Simulation summary

Calculations on Na2V3O5(PO4)2 (space group Pccn, No. 56) with r2SCAN+U yield a number of 3d electrons per vanadium atom in filled states of 2.9, a V 3d-band center vs. VBM (occupied states) of -4.37 eV, a number of 3p electrons per phosphorus atom in filled states of 1.0, a P 3p-band center vs. VBM (occupied states) of -6.64 eV, a number of 2p electrons per oxygen atom in filled states of 4.9 and an O 2p-band center vs. VBM (occupied states) of -4.00 eV.

Calculations on CaCu2P4 (space group Fddd, No. 70) with r2SCAN meta-GGA yield a Ca-site V_zz of 2.96 ×10²¹ V/m², a (V_xx − V_yy)/V_zz at the Ca site of 0.56, an absolute value of the nuclear quadrupole coupling constant of calcium of 2.92 MHz, a highest nuclear quadrupole resonance frequency of calcium of 0.605 MHz, a Cu-site V_zz of 1.87 ×10²¹ V/m² and a (V_xx − V_yy)/V_zz at the Cu site of 0.75.